ωB97M-V//ωB97X-D3(BJ) predicts that the gas-phase reaction Si(CH3)3(N(CH3)2) + Si(OH)(OSiH3)3 → Si(CH3)3(OSi(OSiH3)3) + HN(CH3)2 (second reactant: a molecular model of a lone silanol; surface modeled: silica) has an Eckart tunnelling factor κ at 100 °C for the highest TS of 1, an Eckart tunnelling factor κ at 200 °C for the highest TS of 1, an Eckart tunnelling factor κ at 300 °C for the highest TS of 1 and an Eckart tunnelling factor κ at 400 °C for the highest TS of 1.
transition-state theory on optB88-vdW//r²SCAN+rVV10 gives the reaction [C4H9N]H* + Ru(EtCp)2 → [C4H9N]Ru(EtCp)* + EtCpH (Ru(EtCp)2 = bis(ethylcyclopentadienyl)ruthenium) at a full inhibitor layer of butylamine (bound by BuNH2 → C4H10N* + ½ H2; 5.6 per nm²) on pristine (100) surface of TiN (at a gas pressure of 10 Pa, in a 1.78 nm² simulation cell) (remark: not checked against measurements; a structure isn't fully relaxed; from a constrained structure, not a true saddle; its electronic state is in doubt; the final products' energy is unknown; with estimated vibrations) a log₁₀ of the net reaction rate per surface site (s⁻¹) at 150 °C, side reactions ignored of -81.4, a log₁₀ of the net reaction rate per surface site (s⁻¹) at 250 °C, side reactions ignored of -66.0 and a log₁₀ of the net reaction rate per surface site (s⁻¹) at 350 °C, side reactions ignored of -55.5.
PBE0-D3(BJ)/SMD//B3LYP-D4 gives the aqueous cleavage of the Si-O bond of SiF2-O in the ring SiF2O(SiH2O)4 (a cluster model of SiO2) by water (helped by H3PO4) (3 further explicit waters, etchant at 1 mol/L, associative path) (remark: this method missed its lab check; the change with temperature is unreliable) a lg(k/s⁻¹) per bond from Eyring theory at 80 °C and c(etchant) = 1 mol/L of 2.4 and a lg(k/s⁻¹) per bond from Eyring theory at 160 °C and c(etchant) = 1 mol/L of 2.1.
r2SCAN meta-GGA gives As replacing Si at the coincidence heterointerface of the tetragonal polymorph of MoSi2, (110) face, and the Ti-terminated (111) face of TiN (1 solute per 0.71 nm², 4:9 surface unit cell match, twist angle 0.1°, TiN strain 0.9% and 0.6%) (remark: not checked against measurements; an idealized interface, with no sites tried inside the TiN; the conductor would break within itself first) a free surface segregation energy, bulk MoSi2 substitutional site → MoSi2 fracture surface (negative when surface-bound) of -0.90 eV.
r²SCAN with semicore states predicts that an O atom (bonded to 4 In at 2.15 to 2.38 Å) in a-InGaZnO (In:Ga:Zn = 10:1:1) (defect-free quenched configuration #2) (remark: such values missed their lab check; a learned potential made the glass) has a C_Q(¹⁷O) of 2.77 MHz.
r²SCAN + transition-state theory with r²SCAN vibrations predicts that a nickel vacancy defect (Vac_Ni) in Ni5Al3 intermetallic (Cmmm) (axes labelled so that a is shorter than b) (remark: this method missed its lab check on diffusion in compounds) has a log₁₀ of the defect's own diffusivity parallel to c (cm²/s, not multiplied by defect concentration) at 300 °C of -18.5.
PBE0-D3(BJ) gives the gas-phase reaction Ti(OSiMe3)4 → Ti(OSiMe3)3 + OSiMe3 a d(Ti-O) to the leaving ligand in the reactant of 1.796 Å, a Σ(Wiberg-Mayer bond orders) to the leaving ligand of 0.95, a relaxed force constant of the breaking bond of 368 N/m, a Q_Bader(L), L = leaving ligand, reactant geometry of -0.59 e and an electronic bond dissociation energy without fragment relaxation of 521 kJ/mol.
HSE06 on r²SCAN geometries predicts that the F-43m phase of InAs with Zn-for-In substitution at 6.25% of the In positions (doping level 1.1×10²¹ cm⁻³) (ordered neutral dopants, r2SCAN+rVV10 lattice parameters of the pristine host, spin-orbit coupling neglected) (remark: this method missed its lab check) has a computed energy gap change of the dopant-free host with an equal number of holes in a homogeneous neutralizing background of -0.011 eV, an absorption-edge blueshift for the pristine host with as many holes and a uniform compensating background of 0.585 eV, a hole optical mass in the jellium-doped pure host at equal carrier density of 0.478 m_e and a ħω_p (unscreened, undoped host with jellium background, equal hole density) of 1.79 eV.
HSE06 hybrid DFT predicts that a titanium vacancy defect (Vac_Ti) in rutile TiO2 (P4_2/mnm) (spin-1/2 center with charge -3 and roughly C1 symmetry) (remark: this charge is never the stable one) has a combined contribution of all oxygen atoms to the net spin magnetisation of 1.07 electrons and a combined contribution of all titanium atoms to the net spin magnetisation of -0.07 electrons.
r2SCAN meta-GGA gives N on O's site in amorphous In-Zn oxide (In:Zn = 1:2) (at an O site originally bonded to Zn at 1.95 Å, Zn at 1.98 Å, In at 2.17 Å, In at 2.28 Å) (remark: a learned potential made the glass; not checked against measurements, and a related check on crystals missed; a single hole may be bound too weakly; one site in one model; in a larger cell the conduction band may take its electrons) an effective Hubbard correlation energy U of the defect of 0.84 eV.
r²SCAN+rVV10 gives a P4mm BaTiO3(001) ferroelectric capacitor with RuO2-terminated SrRuO3(001) top and bottom electrodes in short circuit (17 cation planes thick, ending in BaO, cubic perovskite SrRuO3 strained to fit the film, abrupt single-domain model, with La in place of all the outermost cations at its top interface, polarized away from the top interface, at the interface that the polarization points away from) (remark: not checked against measurements) an areal number density of film La to electrode Ru contacts of 25.4 per nm², a smallest interatomic separation between film-side La and electrode-side Ru of 3.39 Å, a mean separation of film La and electrode Ru atoms in contact across the interface of 3.39 Å, an areal number density of film La to electrode Sr contacts of 6.4 per nm², a smallest interatomic separation between film-side La and electrode-side Sr of 3.96 Å and a mean separation of film La and electrode Sr atoms in contact across the interface of 3.96 Å.
r²SCAN+rVV10 predicts that the etch step (*O)2SiCl2 + HCl(g) → (*O)SiCl3 + *OH (HCl breaking the Si-O back bond; once the site has reacted with 1 HCl) on amorphous SiO2 with a surface OH density of 4.1 nm⁻² (at the silicon atom that originally has 1.60 and 1.61 Å Si-O bonds and 2.03 and 2.04 Å Si-Cl bonds, losing the 1.61 Å bond, 1.45 nm² per cell) (remark: one patch of a glass that a learned potential made; one site of one small amorphous model; the surface is metastable, as it has a lower form) has a highest occupied level of the slab relative to the vacuum level before reaction of -7.98 eV, an E_LUMO (slab, before reaction, vs. vacuum) of -1.63 eV and a change in outward dipole moment per cell from the initial surface to the transition state of -0.18 e Å.
B3LYP-D4/C-PCM with no outer waters predicts that aqueous [AsO2(C2H3O2)(OH)]⁻ (distorted tetrahedral, singlet, ligand bound by 1 carboxyl O; ligand, in any protonation state: acetate) has an O-H bond distance (most positive H) of 0.974 Å, a ZPVE of 184.0 kJ/mol and a ligancy of As of 4.
HISS predicts that dangling bond on a silicon atom with two nitrogen and one oxygen nearest neighbors, in the vicinity of the Si4O5N2/Si(001) interface (1.9 Å into the amorphous Si4O5N2 from interface 1, total charge 0, reaction: Si• + HF → Si-F + H) (remark: one path at one site in one model; the bonds that change differ from those named; the released atom ends up bonded, not free; may include a change elsewhere in the stack; not checked against measurements) has a relative energy of the initial state (zero: separated neutral dangling bond and HF gas molecule) of -0.28 eV, a TS energy referenced to the separated reactants, neutral dangling bond and gas-phase HF of 0.89 eV and a ΔE_rxn (separated reactants → separated products) of -0.89 eV.
DFT (PBEsol) gives half-Heusler MgPtSb a cell length a of 6.277 Å. Experimentally, it has a = 6.263 Å (filled zincblende type).
BEEF-vdW on rev-vdW-DF2 geometries gives an ordered monolayer of the carboxylic acid C19H38O2 (R-COOH → RCOO* + H*, R = octadecyl, H* on a surface anion) on clean monoclinic HfO2(-111) (remark: not checked against measurements; a small difference, which magnifies errors) a differential reaction energy per molecule from 2.29 to 4.58 molecules/nm² (negative = favorable) of -1.9 eV.